Simulation summary

Compound & Space group & Case & Functional & Result \\
\hline
PtAuIn3 & P2/m & - & mBEEF & density of states within about 0.2 eV of the Fermi level 0.292 states/eV per atom \\
ordered TiP₀.₅Sb₀.₅ & P6₃/mmc & uniaxially strained by +2% along [112̄0] & AM05 & density of states within about 0.2 eV of the Fermi level 0.377 states/eV per atom \\
TaMoN & P4/nmm & at 1.5 GPa & r²SCAN & density of states within about 0.2 eV of the Fermi level 0.256 states/eV per atom \\
GaV₂ & Cmcm & - & r²SCAN & density of states within about 0.2 eV of the Fermi level 0.685 states/eV per atom \\
AlInY & P6̄2m & in the InYZn lattice & r²SCAN & density of states within about 0.2 eV of the Fermi level 0.538 states/eV per atom \\
Ni2S2ClI & Pmm2 & - & vdW-DF-C09 & density of states within about 0.2 eV of the Fermi level 0.724 states/eV per atom \\
B₂In₃Sb₅ & I4̄m2 & - & GGA-PBEsol & density of states within about 0.2 eV of the Fermi level 0.144 states/eV per atom \\
MnPt4Co5 & P4/m & - & DFT-LDA & density of states within about 0.2 eV of the Fermi level 1.603 states/eV per atom; spin polarisation near the Fermi level -16.92 %; largest spin moment on one atom 2.521 μB \\
AgPtCu2 & P2/c & +1% biaxial strain in the (001) plane & GGA-PBEsol & density of states within about 0.2 eV of the Fermi level 0.381 states/eV per atom; energy relative to the unstrained cell 2.341 meV/atom; mean in-plane stress, positive in tension 2.817 GPa \\
Mo₄Zr & I4/m & in the Ta₄Zr lattice & SG4 & density of states within about 0.2 eV of the Fermi level 0.653 states/eV per atom \\
Rh5Co & P-3m1 & +1% biaxial strain in the (0001) plane & GGA-PBEsol & density of states within about 0.2 eV of the Fermi level 1.313 states/eV per atom; spin polarisation near the Fermi level -7.56 %; largest spin moment on one atom 1.698 μB; magnetocrystalline anisotropy (positive for an easy axis) 0.023 meV/atom; magnetocrystalline anisotropy per volume (positive for an easy axis) 0.273 MJ/m³; orbital moment of the most magnetic element 0.102 μB \\
NiPd₃Rh & Cm & - & DFT-LDA & density of states within about 0.2 eV of the Fermi level 1.847 states/eV per atom; spin polarisation near the Fermi level -8.65 %; largest spin moment on one atom 0.680 μB \\
Nb & Fd3̄m & - & HSE & density of states within about 0.2 eV of the Fermi level 0.617 states/eV per atom \\
Sr4PdCuZn2 & P-6m2 & on the lattice of Ba4PdCuZn2 & rVV10 & density of states within about 0.2 eV of the Fermi level 0.732 states/eV per atom; shear modulus (Hill average) 5.58 GPa; Young's modulus (Hill average) 14.04 GPa; elastic constant C11 31.60 GPa; elastic constant C12 14.12 GPa; elastic constant C13 1.09 GPa \\
AuSbSe & C2/m & at 2 GPa & GGA-PBEsol & density of states within about 0.2 eV of the Fermi level 0.301 states/eV per atom \\
CoPt₂Sc₃ & P4/mmm & under biaxial strain of -1.5% in the (001) plane & GGA-PBEsol & density of states within about 0.2 eV of the Fermi level 0.559 states/eV per atom; magnetocrystalline anisotropy (positive for an easy axis) -0.005 meV/atom; magnetocrystalline anisotropy per volume (positive for an easy axis) -0.047 MJ/m³; orbital moment of the most magnetic element 0.036 μB; energy relative to the unstrained cell 4.206 meV/atom; mean in-plane stress, positive in tension -2.345 GPa \\